Q: What does DFT-LDA give for 12.5 cat.% Gd + 6.25 cat.% Ce co-doped tetragonal HfO2 (P42/nmc) with compensating O vacancies on 3.12% of O sites (σ = 0, single SQS configuration, Hf26Gd4Ce2O62) (remark: not checked against measurements; the tetragonal cell is distorted, and is tetragonal only on average)?
A: The shortest edge of the pseudocubic cell is 5.074 Å, the middle edge of the pseudocubic cell is 5.080 Å and the longest edge of the pseudocubic cell is 5.149 Å.

Q: What does DFT-LDA give for tetragonal (P42/nmc) Hf0.5Zr0.5O2 with Mo on 12.5% of the cation sites and compensating vacancies on 6.25% of the cation sites (stress-free, one quasi-random Zr14Hf12Mo4O64 cell) (remark: not checked against measurements; the tetragonal cell is distorted, and is tetragonal only on average)?
A: The shortest edge of the pseudocubic cell is 5.020 Å, the middle edge of the pseudocubic cell is 5.025 Å and the longest edge of the pseudocubic cell is 5.172 Å.

Q: What does HSE06 hybrid DFT give for monoclinic (P21/c) ZrO2 with Fe on 18.8% of the cation sites and compensating vacancies on 4.69% of the O sites (stress-free, one quasi-random Zr26Fe6O61 cell) (remark: not checked against measurements; an electronic state is unsure)?
A: The shortest edge of the pseudocubic cell is 5.138 Å, the middle edge of the pseudocubic cell is 5.142 Å and the longest edge of the pseudocubic cell is 5.303 Å.

Task: estimate the r2SCAN meta-GGA result for Pbca HfO2 doped with Mo on 12.5% of cation sites, charge-compensated by vacancies on 6.25% of cation sites (σ = 0, single SQS configuration, Hf26Mo4O64) (remark: not checked against measurements).
Answer: shortest edge of the pseudocubic cell 4.964 Å, middle edge of the pseudocubic cell 5.057 Å and longest edge of the pseudocubic cell 5.215 Å

Task: estimate the DFT-LDA result for P42/nmc tetragonal HfO2, Yb on 18.8% of cation sites, compensating O vacancies on 4.69% of O sites (σ = 0, single SQS configuration, Hf26Yb6O61) (remark: not checked against measurements; the tetragonal cell is distorted, and is tetragonal only on average; nearer to cubic than to tetragonal).
Answer: shortest edge of the pseudocubic cell 5.052 Å, middle edge of the pseudocubic cell 5.054 Å and longest edge of the pseudocubic cell 5.055 Å

Q: What does r2SCAN+rVV10 give for Gd-doped polar orthorhombic Hf0.5Zr0.5O2 (Pca2₁) with Gd on 6.25% of cation sites and charge-compensating vacancies on 1.56% of O sites (in-plane cell vectors of the polar phase's (111) plane scaled by +2% biaxial strain, own orientation of lowest energy, one special quasi-random Hf15Zr15Gd2O63 cell) (remark: not checked against measurements)?
A: The shortest edge of the pseudocubic cell is 5.103 Å, the middle edge of the pseudocubic cell is 5.128 Å and the longest edge of the pseudocubic cell is 5.309 Å.

Task: estimate the r2SCAN+rVV10 result for In/Ta co-doped orthorhombic Pbcn HfO2 with 6.25% In and 6.25% Ta on the cation sites (σ = 0, single SQS configuration, Hf28In2Ta2O64) (remark: not checked against measurements).
Answer: shortest edge of the pseudocubic cell 4.891 Å, middle edge of the pseudocubic cell 5.203 Å and longest edge of the pseudocubic cell 5.720 Å

Task: estimate the r2SCAN meta-GGA result for non-polar orthorhombic (Pbcn) Hf0.5Zr0.5O2 (clamped to the polar phase's (111) plane at +3% biaxial strain, in its own lowest orientation, one quasi-random Hf16Zr16O64 cell) (remark: not checked against measurements).
Answer: shortest edge of the pseudocubic cell 5.048 Å, middle edge of the pseudocubic cell 5.228 Å and longest edge of the pseudocubic cell 5.600 Å

Task: estimate the r2SCAN meta-GGA result for P42/nmc tetragonal HfO2, Sc on 12.5% of cation sites, compensating O vacancies on 3.12% of O sites (in-plane cell vectors of the polar phase's (111) plane scaled by -2% biaxial strain, own orientation of lowest energy, one special quasi-random Hf28Sc4O62 cell) (remark: not checked against measurements; the tetragonal cell is distorted, and is tetragonal only on average).
Answer: shortest edge of the pseudocubic cell 5.063 Å, middle edge of the pseudocubic cell 5.068 Å and longest edge of the pseudocubic cell 5.147 Å

Task: estimate the r2SCAN meta-GGA result for HfO2 in the tetragonal P42/nmc phase with 12.5% lanthanum and 12.5% tantalum substitution on the cation sublattice (σ = 0, single SQS configuration, Hf24La4Ta4O64) (remark: not checked against measurements; the tetragonal cell is distorted, and is tetragonal only on average).
Answer: shortest edge of the pseudocubic cell 5.132 Å, middle edge of the pseudocubic cell 5.153 Å and longest edge of the pseudocubic cell 5.291 Å

Task: estimate the GGA-PBEsol result for monoclinic (P21/c) Hf0.5Zr0.5O2 with Ge on 25% of the cation sites (stress-free, one quasi-random Hf12Zr12Ge8O64 cell) (remark: not checked against measurements; the monoclinic phase is strongly distorted).
Answer: shortest edge of the pseudocubic cell 5.016 Å, middle edge of the pseudocubic cell 5.024 Å and longest edge of the pseudocubic cell 5.348 Å

Q: What does GGA-PBEsol give for polar orthorhombic (Pca21) Hf0.5Zr0.5O2 with Ge on 6.25% of the cation sites (clamped to the polar phase's (001) plane at +1% biaxial strain, in its own lowest orientation, one quasi-random Hf15Zr15Ge2O64 cell) (remark: not checked against measurements)?
A: The shortest edge of the pseudocubic cell is 4.991 Å, the middle edge of the pseudocubic cell is 5.064 Å and the longest edge of the pseudocubic cell is 5.320 Å.

Task: estimate the GGA-PBEsol result for Sr-doped polar orthorhombic ZrO2 (Pca2₁) with Sr on 3.12% of cation sites and charge-compensating vacancies on 1.56% of O sites (in-plane cell vectors of the polar phase's (111) plane scaled by 0% biaxial strain, own orientation of lowest energy, one special quasi-random Zr31SrO63 cell) (remark: not checked against measurements).
Answer: shortest edge of the pseudocubic cell 5.057 Å, middle edge of the pseudocubic cell 5.093 Å and longest edge of the pseudocubic cell 5.266 Å

Task: estimate the GGA-PBEsol result for monoclinic (P21/c) HfO2 with Ba on 3.12% of the cation sites and compensating vacancies on 1.56% of the O sites (clamped to the polar phase's (111) plane at +1% biaxial strain, in its own lowest orientation, one quasi-random Hf31BaO63 cell) (remark: not checked against measurements).
Answer: shortest edge of the pseudocubic cell 4.919 Å, middle edge of the pseudocubic cell 5.090 Å and longest edge of the pseudocubic cell 5.290 Å

Task: estimate the r2SCAN meta-GGA result for (Ba, W) co-doped monoclinic ZrO2 (P21/c) with 6.25% Ba and 6.25% W on the cation sites (σ = 0, single SQS configuration, Zr28Ba2W2O64) (remark: not checked against measurements).
Answer: shortest edge of the pseudocubic cell 5.201 Å, middle edge of the pseudocubic cell 5.225 Å and longest edge of the pseudocubic cell 5.454 Å

Task: estimate the r2SCAN+rVV10 result for monoclinic (P21/c) Hf0.5Zr0.5O2 with Ge on 3.12% of the cation sites and Ti on 3.12% of the cation sites (stress-free, one quasi-random Hf15Zr15GeTiO64 cell) (remark: not checked against measurements).
Answer: shortest edge of the pseudocubic cell 5.097 Å, middle edge of the pseudocubic cell 5.168 Å and longest edge of the pseudocubic cell 5.293 Å

Q: What does r2SCAN meta-GGA give for m-phase ZrO2 (P21/c), Y dopant at 6.25% of cation sites, O vacancies at 1.56% (charge-compensating) and 3.12% (uncompensated) of O sites (σ = 0, single SQS configuration, Zr30Y2O61) (remark: not checked against measurements)?
A: The shortest edge of the pseudocubic cell is 5.187 Å, the middle edge of the pseudocubic cell is 5.217 Å and the longest edge of the pseudocubic cell is 5.348 Å.

Task: estimate the r2SCAN meta-GGA result for C-doped monoclinic ZrO2 (P21/c) with 12.5% of cation sites substituted (σ = 0, single SQS configuration, Zr28C4O64) (remark: not checked against measurements).
Answer: shortest edge of the pseudocubic cell 5.164 Å, middle edge of the pseudocubic cell 5.223 Å and longest edge of the pseudocubic cell 5.361 Å

Q: What does r2SCAN+rVV10 give for 6.25 cat.% La + 6.25 cat.% Al co-doped tetragonal ZrO2 (P42/nmc) with compensating O vacancies on 3.12% of O sites (σ = 0, single SQS configuration, Zr28La2Al2O62) (remark: not checked against measurements; the tetragonal cell is distorted, and is tetragonal only on average)?
A: The shortest edge of the pseudocubic cell is 5.114 Å, the middle edge of the pseudocubic cell is 5.121 Å and the longest edge of the pseudocubic cell is 5.177 Å.

Q: What does r2SCAN meta-GGA give for P42/nmc tetragonal Hf0.5Zr0.5O2, Sc on 12.5% of cation sites, compensating O vacancies on 3.12% of O sites (in-plane cell vectors of the polar phase's (001) plane scaled by -2% biaxial strain, own orientation of lowest energy, one special quasi-random Hf14Zr14Sc4O62 cell) (remark: not checked against measurements; the tetragonal cell is distorted, and is tetragonal only on average)?
A: The shortest edge of the pseudocubic cell is 4.953 Å, the middle edge of the pseudocubic cell is 5.130 Å and the longest edge of the pseudocubic cell is 5.197 Å.

Q: What does HSE06 hybrid DFT give for 6.25 cat.% Gd + 6.25 cat.% Ga co-doped tetragonal ZrO2 (P42/nmc) with compensating O vacancies on 3.12% of O sites (σ = 0, single SQS configuration, Zr28Gd2Ga2O62) (remark: not checked against measurements)?
A: The shortest edge of the pseudocubic cell is 5.090 Å, the middle edge of the pseudocubic cell is 5.131 Å and the longest edge of the pseudocubic cell is 5.132 Å.

Q: What does r2SCAN+rVV10 give for P21/c ZrO2 with 3.12% of the cations replaced by Mg, charge-balanced by O vacancies at 1.56% site concentration (in-plane cell vectors of the polar phase's (111) plane scaled by +1% biaxial strain, own orientation of lowest energy, one special quasi-random Zr31MgO63 cell) (remark: not checked against measurements; the monoclinic phase is strongly distorted)?
A: The shortest edge of the pseudocubic cell is 4.958 Å, the middle edge of the pseudocubic cell is 5.111 Å and the longest edge of the pseudocubic cell is 5.302 Å.

Task: estimate the DFT-LDA result for antipolar Pbca-Hf0.5Zr0.5O2 with 6.25% of the host cations replaced by titanium (in-plane cell vectors of the polar phase's (111) plane scaled by -2% biaxial strain, own orientation of lowest energy, one special quasi-random Hf15Zr15Ti2O64 cell) (remark: not checked against measurements).
Answer: shortest edge of the pseudocubic cell 4.919 Å, middle edge of the pseudocubic cell 4.967 Å and longest edge of the pseudocubic cell 5.140 Å

Q: What does HSE06 hybrid DFT give for tetragonal (P42/nmc) ZrO2 with C on 3.12% of the cation sites (stress-free, one quasi-random Zr31CO64 cell) (remark: not checked against measurements; the tetragonal cell is distorted, and is tetragonal only on average)?
A: The shortest edge of the pseudocubic cell is 5.089 Å, the middle edge of the pseudocubic cell is 5.103 Å and the longest edge of the pseudocubic cell is 5.222 Å.

Q: What does r2SCAN+rVV10 give for monoclinic (P21/c) HfO2 with Y on 12.5% of the cation sites and compensating vacancies on 3.12% of the O sites, with the dopants filling adjacent cation planes in turn, normal to the polar phase's c axis (stress-free, Hf28Y4O62 cell) (remark: not checked against measurements)?
A: The shortest edge of the pseudocubic cell is 5.127 Å, the middle edge of the pseudocubic cell is 5.190 Å and the longest edge of the pseudocubic cell is 5.283 Å.

Task: estimate the DFT-LDA result for dual cation-doped m-HfO2 (P21/c) with Y on 3.12% and Gd on 3.12% of cation sites and charge-compensating vacancies on 1.56% of O sites (σ = 0, single SQS configuration, Hf30YGdO63) (remark: not checked against measurements).
Answer: shortest edge of the pseudocubic cell 5.073 Å, middle edge of the pseudocubic cell 5.157 Å and longest edge of the pseudocubic cell 5.235 Å

Q: What does r2SCAN meta-GGA give for monoclinic P21/c HfO2 (coherent with the (101) plane of the polar phase at -3% biaxial strain, in its own most stable orientation) (remark: not checked against measurements; the monoclinic phase is strongly distorted)?
A: The shortest edge of the pseudocubic cell is 4.879 Å, the middle edge of the pseudocubic cell is 5.206 Å and the longest edge of the pseudocubic cell is 5.482 Å.

Q: What does r2SCAN meta-GGA give for non-polar orthorhombic (Pbcn) HfO2 with uncompensated vacancies on 3.12% of the O sites (relaxed lattice, Hf32O62 simulation cell) (remark: not checked against measurements)?
A: The shortest edge of the pseudocubic cell is 4.914 Å, the middle edge of the pseudocubic cell is 5.206 Å and the longest edge of the pseudocubic cell is 5.710 Å.

Q: What does DFT-LDA give for P42/nmc tetragonal Hf0.5Zr0.5O2, Sr on 3.12% of cation sites, compensating O vacancies on 1.56% of O sites (in-plane cell vectors of the polar phase's (001) plane scaled by -3% biaxial strain, own orientation of lowest energy, one special quasi-random Zr16Hf15SrO63 cell) (remark: not checked against measurements)?
A: The shortest edge of the pseudocubic cell is 4.853 Å, the middle edge of the pseudocubic cell is 5.051 Å and the longest edge of the pseudocubic cell is 5.163 Å.

Q: What does r2SCAN+rVV10 give for P42/nmc HfO2 containing 3.12% uncompensated V_O per O site (Hf32O62 cell, energetically most favorable orientation of this phase when held to the polar phase's (001) plane at 0% equibiaxial strain) (remark: not checked against measurements)?
A: The shortest edge of the pseudocubic cell is 5.015 Å, the middle edge of the pseudocubic cell is 5.037 Å and the longest edge of the pseudocubic cell is 5.230 Å.

Q: What does r2SCAN meta-GGA give for monoclinic (P21/c) HfO2 with Ti on 6.25% of the cation sites (clamped to the polar phase's (001) plane at 0% biaxial strain, in its own lowest orientation, one quasi-random Hf30Ti2O64 cell) (remark: not checked against measurements)?
A: The shortest edge of the pseudocubic cell is 5.011 Å, the middle edge of the pseudocubic cell is 5.242 Å and the longest edge of the pseudocubic cell is 5.259 Å.

Q: What does GGA-PBEsol give for antipolar orthorhombic (Pbca) HfO2 with Al on 6.25% of the cation sites and compensating vacancies on 1.56% of the O sites, with the dopants filling adjacent cation planes in turn, normal to the polar phase's b axis (stress-free, Hf30Al2O63 cell) (remark: not checked against measurements)?
A: The shortest edge of the pseudocubic cell is 4.983 Å, the middle edge of the pseudocubic cell is 5.019 Å and the longest edge of the pseudocubic cell is 5.194 Å.